Simulation summary

compound, space group, system, theory, remark, result
AuAg5, No. 164, -, GGA-PBE, doubtful, density of states within about 0.4 eV of the Fermi energy 0.249 states/eV per atom
Nb6SnPb, No. 200, "Zn_Sn, 1 of 4 replaced", GGA-PBE, "doubtful: the average over energy may be far from the value at the Fermi level itself, and can even change the other way", density of states within about 0.4 eV of the Fermi energy 1.090 states/eV per atom
NbW2CN2, No. 5, "neutral N_i, 24-atom host supercell", r²SCAN+D3(BJ)-ATM+SOC, -, density of states within about 0.4 eV of the Fermi energy 0.258 states/eV per atom
Fe3O4, No. 141, "Ga_Fe (4-fold site), 1 of 12 replaced", GGA-PBE, not the ground state; doubtful, density of states within about 0.4 eV of the Fermi energy 0.819 states/eV per atom; spin polarisation near the Fermi level -39.38 %; total spin moment per cell 50.37 μ_B
WGeSi, No. 38, "Mn_W (site 2 of 3), doped with 25% manganese", GGA-PBE, -, density of states within about 0.4 eV of the Fermi energy 0.295 states/eV per atom; spin polarisation near the Fermi level 29.24 %; total spin moment per cell 0.899 μ_B; maximum local spin moment 0.993 μ_B
HfTiMo2Si4, No. 25, "Ge_Si (next to 2 Hf, 3 Mo, 6 Si and 1 Ti), doped with 25% germanium", TPSS, -, density of states within about 0.4 eV of the Fermi energy 0.563 states/eV per atom
ReRu, P3m1, "Pt substituting for Ru (site 3 of 5), 20% Pt", GGA-PBE, -, density of states within about 0.4 eV of the Fermi energy 0.832 states/eV per atom
HfZr4N5, No. 166, "neutral v_Zr (site 1 of 2), 30-atom host supercell", rev-vdW-DF2, -, density of states within about 0.4 eV of the Fermi energy 0.272 states/eV per atom
LiFeP, No. 129, "Cl_P, 1 of 8 replaced", GGA-PBEsol, -, density of states within about 0.4 eV of the Fermi energy 0.448 states/eV per atom
TaWN2, No. 25, "neutral W_Ta, 32-atom host supercell", r²SCAN+SOC, -, density of states within about 0.4 eV of the Fermi energy 0.383 states/eV per atom
HfZrAs3Se, No. 35, "Si_As (5-fold site), +3% biaxial strain in the (110) plane (indexed on the ordered cell), 1 in 12", GGA-PBE, -, density of states within about 0.4 eV of the Fermi energy 0.247 states/eV per atom
bcc In, -, "Zn_In, 1 of 32 replaced", GGA-PBE, doubtful, density of states within about 0.4 eV of the Fermi energy 0.524 states/eV per atom
Nb3AlC2, No. 194, -, GGA-PBEsol, -, density of states within about 0.4 eV of the Fermi energy 0.283 states/eV per atom
cubic perovskite BaNbO3, -, -, r²SCAN, -, density of states within about 0.4 eV of the Fermi energy 0.244 states/eV per atom
TiSnS2Te2, P3m1, "neutral S vacancy (next to 3 Ti), 24-atom cell", r²SCAN+D3(BJ), -, density of states within about 0.4 eV of the Fermi energy 0.451 states/eV per atom
TiWV2Ge8, No. 21, -, r²SCAN, -, density of states within about 0.4 eV of the Fermi energy 0.500 states/eV per atom; mixing energy relative to TiVGe4 and WVGe4 in the F222 structure 8.079 meV per atom
BaMg14Ga, Amm2, "Sn substituting for Mg (site 2 of 7), 7.14% Sn", r²SCAN, -, density of states within about 0.4 eV of the Fermi energy 0.437 states/eV per atom
Ti3MoSi4, No. 6, -, RPBE, -, density of states within about 0.4 eV of the Fermi energy 0.581 states/eV per atom
Na2Re2AsP, No. 99, "neutral v_Re, 24-atom simulation cell, +3% equibiaxial strain parallel to (001)", GGA-PBEsol, -, density of states within about 0.4 eV of the Fermi energy 0.543 states/eV per atom
TaWMo2S8, No. 187, "neutral S_Mo, 36-atom host supercell", r²SCAN, -, density of states within about 0.4 eV of the Fermi energy 0.270 states/eV per atom
Ti2CoPtSi2, P21/m, -, GGA-PBE, -, density of states within about 0.4 eV of the Fermi energy 0.651 states/eV per atom
Nb2CAl, No. 166, "Ga_Al, doped with 25% gallium", MS2, -, density of states within about 0.4 eV of the Fermi energy 0.515 states/eV per atom
Td-WTe2, -, -, r²SCAN, -, density of states within about 0.4 eV of the Fermi energy 0.224 states/eV per atom
Pt2SSe2Te, No. 6, "As_Se (site 1 of 2), 1 of 8 replaced", PBE+D3(BJ), -, density of states within about 0.4 eV of the Fermi energy 0.285 states/eV per atom